Calculated properties

formula  case  method  remark  Fermi-contact hyperfine coupling a for silicon-29 [MHz]  axial spin-dipolar term b of the ²⁹Si A-tensor (A∥ = a_iso + 2b) [MHz]
Si  divacancy (V2) (V_{Si}–V_{Si}), charge +1, spin 1/2, about C2h symmetry, nucleus: Si with 4 Si at 2.34 to 2.38 Å, 3.86 Å from the atom with the most spin, mean of 4 alike  r²SCAN on HSE06 geometries  the ground state is unsure; not the lowest state that a search found; the isotropic part lacks core polarization  -19.6  -1.71
4H-SiC  oxygen–oxygen complex (O_{C}–O_{C}), 4H polytype, charge -1, spin 1/2, on the hexagonal site of C and the hexagonal site of C, about C1 symmetry, nucleus: Si with 1 O at 1.67 Å, 2 C at 1.87 to 1.88 Å and 1 Si at 2.35 Å, 2.92 Å from the atom with the most spin  PBEsol on HSE06 geometries  the isotropic part lacks core polarization  -26.4  -4.68